Calculated properties

wurtzite aluminum nitride in P6₃mc, palladium substituting for aluminum by r²SCAN => dNN(Pd–N) at q = -1 2.15 Å, palladium displacement from the lattice site in the -1 charge state 0.07 Å, dNN(Pd–N) at q = -2 2.16 Å, palladium displacement from the lattice site in the -2 charge state 0.33 Å, dNN(Pd–N) at q = -3 2.18 Å, palladium displacement from the lattice site in the -3 charge state 0.39 Å